First-principles data

Within HSE, Br7Cs3Tl2 (I4/mmm) is found to have a calculated fundamental gap including spin–orbit effects of 0.00 eV.
BaMnNa2O8P2 (P-3m1) was studied in r2SCAN+U, where its magnetic moment equals 0.00 Bohr magnetons per atom.
C13H13AgN4O3S (P-1) was studied in r2SCAN+rVV10, where its avg. Bader charge (Ag) equals 0.63 e, its avg. Bader charge (C) equals 0.25 e, its avg. Bader charge (O) equals -1.42 e, its avg. Bader charge (N) equals -1.07 e, its avg. Bader charge (H) equals 0.10 e and its avg. Bader charge (S) equals 3.38 e.
B4CrGd (Pbam) was studied in r²SCAN, where its unscreened plasma frequency equals 0.88 eV, its rms band velocity at the Fermi level equals 2.40 ×10⁵ m/s, its ρ0λ product equals 161 ×10⁻¹⁶ Ω m², its minimum plasma frequency equals 0.77 eV, its highest plasma frequency ωp in any direction equals 0.98 eV and its ρ0λ along the best axis equals 132 ×10⁻¹⁶ Ω m².
Within r²SCAN, Ta6NiRh (Pm-3) is found to have a formation energy from the elements of -0.22 eV atom⁻¹.
Within r²SCAN, Bi2Nb2O12PbSrTi (I4mm) is found to have an ab-plane effective electron mass of 0.32 m0.
TlHg2InF8 (P-1) was studied in r2SCAN shifted to the HSE06 gap, where its optical absorption edge at 1 μm⁻¹ (direct transitions only) equals 3.45 eV, its calculated absorption onset energy minus bandgap equals 0.64 eV, its optical absorption edge at 10 μm⁻¹ (direct transitions only) equals 3.58 eV, its α at 589 nm (direct transitions only) equals 0.00 per μm and its maximum theoretical PV efficiency for a 0.5-micrometer-thick absorber (direct absorption only) equals 1.2 %.
Within r2SCAN+rVV10, Tl2GeCl2F4 (C2/m) is found to have a me* (DOS) of 1.0 m0, an effective density of states at the conduction band edge at 300 K of 2.5e+19 cm^-3, an energy difference between the first and second conduction bands of 1.03 eV, a mh* of 1.5 m0, a hole density-of-states effective mass of 3.6 m0 and a VB effective density of states at 300 K of 1.7e+20 cm^-3.
Within r2SCAN+rVV10, Ba4GeSb4 (P42/nmc) is found to have an unsigned quadrupole coupling constant (QCC) of Ge of 0.330 MHz, a highest Ge NQR frequency of 0.055 MHz, a Vzz(Sb) of 41.1 ×10²¹ V/m², an EFG asymmetry (Sb) of 0.23, an unsigned quadrupole coupling constant (QCC) of Sb of 540 MHz and a highest Sb NQR frequency of 160 MHz.
Within r2SCAN+rVV10 shifted to the HSE06 gap, C6H16N2S4W (P-1) is found to have a real part of the refractive index at 589 nm with the electric field 17° off the b axis of 2.09, a refractive index n for 589 nm light polarised at 20° to the c axis of 2.11 and a n (λ = 589 nm, E at 15° to a) of 2.15.
Al5CoNi4 (P4/mmm) was studied in r²SCAN, where its Vzz(Co) equals 0.57 ×10²¹ V/m², its EFG asymmetry (Co) equals 0.00, its unsigned quadrupole coupling constant (QCC) of Co equals 5.75 MHz and its highest Co NQR frequency equals 1.23 MHz.
La6BiP2Se3 (C2/m) was studied in r2SCAN+rVV10, where its n(La 5d) per atom summed over filled states equals 2.0, its n(La 4f) per atom summed over filled states equals 0.2, its DOS-weighted average of E − EF over occupied La 4f states equals -2.28 eV, its n(Bi 6s) per atom summed over filled states equals 1.5, its DOS-weighted average of E − EF over occupied Bi 6s states equals -10.79 eV and its n(Bi 6p) per atom summed over filled states equals 3.6.